DFT results

When NiCoSi₄ (R-3m, rhombohedral) is calculated with SCAN, the mean density of states in a window of roughly ±0.4 eV centred on EF is 0.188 states/eV per atom.
When Mn₂LiSe₄ (I4₁/amd, tetragonal) is calculated with PBE, the mean density of states in a window of roughly ±0.4 eV centred on EF is 0.479 states/eV per atom, the spin polarisation near the Fermi level is 42.75 % and the largest atomic spin magnetic moment is 3.447 Bohr magnetons.
We ran PBE+D3 on ordered SnSSe₀.₅Te₀.₅ (P3m1, trigonal) (under -0.75% of biaxial strain in the (0001) plane (on the ordered crystal's own axes)) and found that its mean density of states in a window of roughly ±0.4 eV centred on EF is 0.304 states/eV per atom.
We ran LDA on Zn_{Al} (4-fold site) in Al₂InCaAs (P3m1, trigonal) (1 in 12) and found that its mean density of states in a window of roughly ±0.4 eV centred on EF is 0.366 states/eV per atom.